Simulation summary

Within SevenNet-0+D3(BJ) (machine-learned potential), a H_O center in Ba2MgUO6 (Fm-3m, no. 225) (1 in every 18 substituted) is found to have an energy of substitution of 3.96 eV.
Within HSE06, a Ti3C2O(010) slab (C2/m, no. 12) (slab thickness = 4.5 Å) is found to have a theoretical band gap of 0.00 eV.
A Sb_Si center in Zr5Si3N (P63/mcm, no. 193) (1 in every 12 substituted) was studied in v2-sregTM, where its mean density of states in a window of roughly ±0.4 eV centred on E_F equals 0.427 states/eV per atom.
A (100)-oriented film of YRh2B2C (approximately 8 Å thick, with Ir on the outermost Rh sites) was studied in SG4, where its vacuum work function equals 4.55 eV.